DFT results

(0001)-oriented α-Al2O3 with its surface hydroxylated to 15.3 bridging OH per nm², Hf atom (in a molecule with no bond to the surface; bonded to 4 N) of intact adsorbed Hf(NEt2)4, coverage 0.73 per nm² by HSE06 ΔSCF on r2SCAN+rVV10 geometries (remark: not checked against measurements; less sure for a transition metal in a compound) -> core-level Hf 4f7/2 binding-energy shift (relative to Hf bonded to 4 N in gaseous Hf(NEt2)4) -0.48 eV
pristine bixbyite-type In2O3(111), Hf atom (bonded to 4 N, and to O of the surface) of intact adsorbed Hf(NMe2)4, coverage 0.56 per nm² by r2SCAN ΔSCF on r2SCAN+rVV10 geometries (remark: not checked against measurements; less sure for a transition metal in a compound) -> Hf 4f7/2 core-level binding energy shift relative to hafnium bonded to 4 nitrogen atoms in gas-phase tetrakis(dimethylamido)hafnium 0.76 eV, initial-state core-level binding-energy shift of Hf 4f7/2 relative to Hf bonded to 4 N in TDMAH gas 1.75 eV, screening contribution to the Hf 4f7/2 binding-energy shift relative to gas-phase tetrakis(dimethylamido)hafnium (Hf bonded to 4 N) -0.99 eV
clean CoSi2(111) with the surface stacking sequence Si/Co/Si, Hf atom (bonded to 4 I, and to Co and 3 Si of the surface) of intact adsorbed HfI4, coverage 0.91 per nm² by RPBE ΔSCF on r2SCAN+rVV10 geometries (remark: not checked against measurements; at best metastable, as a reacted form is lower; less sure for a transition metal in a compound) -> Hf 4f7/2 BE shift from Hf with 4 bonded I neighbors in HfI4 vapor (WF of the adsorbate-free surface added) -2.15 eV
fluorinated monoclinic HfO2(-111) surface (18.3 F/nm²), surface Hf atom (bonded to 4 F and 4 O; 2.3 Å below the adsorbate-free surface's top heavy atom) beside intact adsorbed N2H4, coverage 0.76 per nm² by PBEsol ΔSCF on r2SCAN+rVV10 geometries (remark: its lab check passed, but had no case like this; the surface is metastable, as it has a lower form; a bond of the surface opens; less sure for a transition metal in a compound) -> binding energy offset of the hafnium 4f7/2 photoemission peak from the substrate's own peak 0.89 eV
amorphous Si2N2O with 1.7 NH2, 3.4 OH and 3.4 NH per nm², Hf atom (bonded to 4 O, and to O of the surface) of intact adsorbed Hf(OMe)4, coverage 0.85 per nm² by r2SCAN ΔSCF on r2SCAN+rVV10 geometries (remark: not checked against measurements; one small patch, and a learned potential made the glass; the surface is metastable, as it has a lower form; less sure for a transition metal in a compound) -> Hf 4f7/2 chemical shift referenced to Hf bonded to 4 O in gaseous hafnium(IV) methoxide -0.28 eV, initial-state part of the Hf 4f7/2 shift (relative to Hf bonded to 4 O in gaseous Hf(OMe)4) 0.62 eV, final-state (screening) part of the Hf 4f7/2 shift (relative to Hf bonded to 4 O in gaseous Hf(OMe)4) -0.90 eV
bare Ru(0001), Hf atom (bonded to H, 6 C and 2 Cl, and to 3 Ru of the surface) of intact adsorbed HfCp2Cl2, coverage 0.99 per nm² by r2SCAN ΔSCF on r2SCAN+rVV10 geometries (remark: not checked against measurements; partly dissociated, with a bond stretched by over 18%; less sure for a transition metal in a compound) -> core-level Hf 4f7/2 binding-energy shift (relative to Hf bonded to 2 Cl and 10 C in gaseous HfCp2Cl2, after adding the adsorbate-free surface's work function) -1.65 eV, initial-state part of the Hf 4f7/2 shift (relative to Hf bonded to 2 Cl and 10 C in gaseous HfCp2Cl2, after adding the adsorbate-free surface's work function) 0.82 eV, final-state (screening) part of the Hf 4f7/2 shift (relative to Hf bonded to 2 Cl and 10 C in gaseous HfCp2Cl2, after adding the adsorbate-free surface's work function) -2.47 eV
bare, unpassivated NiSi(010) (space group No. 62, Pnma setting, b shortest), Hf atom (bonded to 4 N, and to Si and Ni of the surface) of intact adsorbed Hf(NMe2)4, coverage 0.44 per nm² by RPBE ΔSCF on r2SCAN+rVV10 geometries (remark: not checked against measurements; the thin slab distorts; the surface is metastable, as it has a lower form; partly dissociated, with a bond stretched by over 18%; less sure for a transition metal in a compound) -> ΔBE(Hf 4f7/2) + Φ(adsorbate-free surface), relative to Hf coordinated to 4 N in gaseous Hf(NMe2)4 0.27 eV
bare Co(0001) surface, Hf atom (bonded to 4 I, and to 3 Co of the surface) of intact adsorbed HfI4, coverage 1.19 per nm² by r2SCAN ΔSCF on r2SCAN+rVV10 geometries (remark: not checked against measurements; about the mean of a spin-split line; less sure for a transition metal in a compound) -> Hf 4f7/2 BE shift from Hf with 4 bonded I neighbors in HfI4 vapor (WF of the adsorbate-free surface added) -2.80 eV, hafnium 4f7/2 chemical shift (initial-state part, relative to hafnium bonded to 4 I in HfI4 vapour, after adding the work function of the surface without adsorbates) -0.33 eV, final-state (FS) term of the Hf 4f7/2 CLS (ref. Hf bound to 4 I in HfI4 gas, adsorbate-free surface WF added) -2.47 eV
NH/TiN(111) (1 ML, bulk-continuation N sites), Hf atom (bonded to 4 F, and to 3 N of the surface) of intact adsorbed HfF4, coverage 1.08 per nm² by r2SCAN ΔSCF on r2SCAN+rVV10 geometries (remark: not checked against measurements; an idealized termination; less sure for a transition metal in a compound) -> Hf 4f7/2 BE shift from Hf with 4 bonded F neighbors in HfF4 vapor (WF of the adsorbate-free surface added) -6.36 eV, hafnium 4f7/2 chemical shift (initial-state part, relative to hafnium bonded to 4 F in HfF4 vapour, after adding the work function of the surface without adsorbates) -3.47 eV, final-state (FS) term of the Hf 4f7/2 CLS (ref. Hf bound to 4 F in HfF4 gas, adsorbate-free surface WF added) -2.89 eV
β-Si3N4(0001):F,NH (6.0 and 6.0 nm⁻²), Hf atom (bonded to 4 F, and to F of the surface) of intact adsorbed HfF4, coverage 0.67 per nm² by PBEsol ΔSCF on r2SCAN+rVV10 geometries (remark: not checked against measurements; less sure for a transition metal in a compound) -> XPS chemical shift of Hf 4f7/2 vs. Hf bonded to 4 F in HfF4(g) -1.48 eV
bare TiSi2 (001) substrate (C54 phase), Hf atom (bonded to H, 3 N and C, and to 2 Si of the surface) of intact adsorbed HfCp(NMe2)3, coverage 0.64 per nm² by PBEsol ΔSCF on r2SCAN+rVV10 geometries (remark: not checked against measurements; the thin slab distorts; the surface is metastable, as it has a lower form; partly dissociated, with a bond stretched by over 18%; at best metastable, as a reacted form is lower; less sure for a transition metal in a compound) -> core-level Hf 4f7/2 binding-energy shift (relative to Hf bonded to 3 N and 5 C in gaseous HfCp(NMe2)3, after adding the adsorbate-free surface's work function) -1.27 eV